First-principles data

ScF3(100) at its fivefold site, ligand transfer F* + SiHCl(CH3)2 → Cl* + SiHF(CH3)2, which hands Cl to a top Sc atom (originally bonded to 5 F), 1.62 nm² cell by r²SCAN+rVV10 → interatomic Cl-Sc distance in the activated complex (bond made by the reaction) 2.51 Å, interatomic Si-F distance in the activated complex (bond made by the reaction) 1.87 Å, r(Si-Cl) at the TS, bond broken 2.48 Å, lower bound on the imaginary frequency of the first-order saddle point 110 cm^-1